DFT results

bcc W Σ3 (112)[1-10] coherent twin boundary with H at the boundary, segregant areal density 1.36 nm^-2 by DFT (PBEsol) (remark: the same calculation in r2SCAN missed its lab check) → ΔE_seg of the lowest-energy segregation site vs. the most stable bulk W site (negative = favourable) -0.67 eV